When an O atom (bonded to 2 Ga and 1 Zn at 1.81 to 2.01 Å) in a-Ga-Zn-O (cation ratio Ga:Zn = 2:1) (melt-quench model no. 4, without defects) is calculated with LAK on r2SCAN geometries (remark: such values missed their lab check; a learned potential made the glass), the nuclear quadrupole coupling constant C_Q of ¹⁷O is 4.80 MHz.

When an O atom (bonded to 1 In and 2 Ga; 3.97 Å from the defect) at an O vacancy (charge +2; the missing O was bonded to 3 Ga; nearest metals Ga at 1.9 Å, Ga at 2.2 Å, Ga at 2.8 Å, Ga at 3.0 Å and Ga at 3.3 Å) in amorphous In-Ga oxide (In:Ga = 1:5) is calculated with DFT-r2SCAN (remark: such values missed their lab check; a learned potential made the glass; includes a lasting rearrangement of the glass), the nuclear quadrupole coupling constant C_Q of ¹⁷O is 5.37 MHz and the electric-field-gradient (EFG) asymmetry η is 0.29.

When an O atom (bonded to 1 In and 3 Ga; 2.41 Å from the defect) at an O vacancy (charge +2; the missing O was bonded to 1 In and 2 Ga; nearest metals Ga at 2.1 Å, Ga at 2.2 Å, In at 2.8 Å, In at 3.4 Å and In at 3.5 Å) in amorphous multicomponent oxide with In, Ga and Zn cations in a mole ratio of 3:1:1 is calculated with LAK on r2SCAN geometries (remark: such values missed their lab check; a learned potential made the glass), the nuclear quadrupole coupling constant C_Q of ¹⁷O is -3.23 MHz.

We ran LAK on r2SCAN geometries on an O atom (bonded to 1 In and 2 Ga at 1.83 to 2.20 Å) in amorphous In-Ga oxide (In:Ga = 1:2) (defect-free, quenched sample 4) (remark: such values missed their lab check; a learned potential made the glass) and found that its nuclear quadrupole coupling constant C_Q of ¹⁷O is 4.08 MHz.

We ran HSE06 on r2SCAN geometries on an O atom (bonded to 3 In and 1 Ga; 3.80 Å from the defect) at an O vacancy (charge 0; the missing O was bonded to 3 In; nearest metals In at 1.9 Å, In at 1.9 Å, In at 2.5 Å, In at 3.0 Å and Ga at 3.4 Å) in amorphous In-Ga-Zn oxide (In:Ga:Zn = 3:2:1) (remark: such values missed their lab check; a learned potential made the glass) and found that its nuclear quadrupole coupling constant C_Q of ¹⁷O is -2.00 MHz.

We ran LAK on r2SCAN geometries on an O atom (bonded to 1 Ga and 2 Zn; 1.96 Å from the defect) at interstitial H (charge -1; as a hydroxyl; nearest metals Zn at 2.2 Å, Zn at 2.4 Å, Ga at 2.4 Å, Zn at 2.7 Å and Zn at 2.8 Å) in amorphous multicomponent oxide with In, Ga and Zn cations in a mole ratio of 1:3:6 (remark: such values missed their lab check; a learned potential made the glass; metals trap two of the electrons, and in HSE06 such forms are almost never as stable as charge +1; includes a lasting rearrangement of the glass) and found that its nuclear quadrupole coupling constant C_Q of ¹⁷O is -3.40 MHz.

We ran LAK on r2SCAN geometries on an O atom (bonded to 2 Ga; 3.99 Å from the defect) at an O vacancy (charge 0; the missing O was bonded to 3 Ga; nearest metals Ga at 1.5 Å, Ga at 1.5 Å, Ga at 2.0 Å, Ga at 3.2 Å and Zn at 3.3 Å) in a-Ga-Zn-O (cation ratio Ga:Zn = 5:1) (remark: such values missed their lab check; a learned potential made the glass) and found that its nuclear quadrupole coupling constant C_Q of ¹⁷O is -5.19 MHz.

We ran LAK on r2SCAN geometries on an O atom (bonded to 2 In and 2 Zn at 1.97 to 2.28 Å) in amorphous In-Zn oxide (In:Zn = 1:2) (defect-free, quenched sample 5) (remark: such values missed their lab check; a learned potential made the glass) and found that its nuclear quadrupole coupling constant C_Q of ¹⁷O is -3.01 MHz.

When an O atom (bonded to 2 In and 2 Zn; 2.96 Å from the defect) at an O vacancy with one H 2.3 Å away (charge -1; as H on metal; the missing O was bonded to 1 In and 3 Zn; the metals nearest to the vacant site are In at 1.9 Å, Zn at 2.0 Å, Zn at 2.2 Å, Zn at 2.2 Å and In at 3.0 Å) in a-In-Zn-O (cation ratio In:Zn = 1:1) is calculated with LAK on r2SCAN geometries (remark: such values missed their lab check; a learned potential made the glass; it may ionize in a larger cell; metals trap two of the electrons, and in HSE06 such forms are almost never as stable as charge +1), the nuclear quadrupole coupling constant C_Q of ¹⁷O is 2.77 MHz.

We ran LAK on r2SCAN geometries on an O atom (bonded to 2 Ga and 1 Zn; 3.69 Å from the defect) at interstitial H (charge -1; as H on metal; nearest metals Zn at 1.6 Å, Ga at 1.8 Å, Ga at 2.4 Å, Ga at 2.8 Å and Ga at 2.9 Å) in amorphous multicomponent oxide with In, Ga and Zn cations in a mole ratio of 1:4:1 (remark: such values missed their lab check; a learned potential made the glass; usually not the lowest form at this charge; includes a lasting rearrangement of the glass) and found that its nuclear quadrupole coupling constant C_Q of ¹⁷O is 4.61 MHz.

We ran LAK on r2SCAN geometries on an O atom (bonded to 1 In and 2 Ga; 3.45 Å from the defect) at interstitial H (charge -1; as a hydroxyl; nearest metals Zn at 2.5 Å, In at 2.5 Å, Zn at 2.5 Å, In at 2.6 Å and Zn at 2.6 Å) in a-InGaZnO$_{4}$ (cooling rate 3 K/ps) (remark: such values missed their lab check; a learned potential made the glass; it may ionize in a larger cell; metals trap two of the electrons, and in HSE06 such forms are almost never as stable as charge +1; includes a lasting rearrangement of the glass) and found that its nuclear quadrupole coupling constant C_Q of ¹⁷O is 4.68 MHz.

When an O atom (bonded to 1 Ga and 2 Zn; 3.39 Å from the defect) at an O vacancy (charge 0; the missing O was bonded to 2 Ga and 1 Zn; nearest metals Ga at 1.5 Å, Ga at 1.7 Å, Ga at 3.5 Å, Ga at 3.6 Å and Zn at 3.6 Å) in a-Ga-Zn-O (cation ratio Ga:Zn = 1:1) is calculated with DFT-r2SCAN (remark: such values missed their lab check; a learned potential made the glass; includes a lasting rearrangement of the glass), the nuclear quadrupole coupling constant C_Q of ¹⁷O is 4.56 MHz and the electric-field-gradient (EFG) asymmetry η is 0.79.